Q: What does r2SCAN+rVV10 give for RbAgGa2Br8 [P-3]?
A: The electric field gradient Vzz at Rb is 0.24 ×10²¹ V/m², the electric field gradient asymmetry η at the rubidium nucleus is 0.00, the absolute value of eQV_zz/h at the rubidium nucleus is 0.764 MHz, the highest Rb NQR frequency is 0.382 MHz, the electric field gradient Vzz at Ag is -1.09 ×10²¹ V/m² and the electric field gradient asymmetry η at the silver nucleus is 0.00.

Q: What does r2SCAN meta-GGA give for PuAg2Ba3O9 [P-3m1]?
A: The electric field gradient Vzz at Ag is -1.67 ×10²¹ V/m² and the electric field gradient asymmetry η at the silver nucleus is 0.14.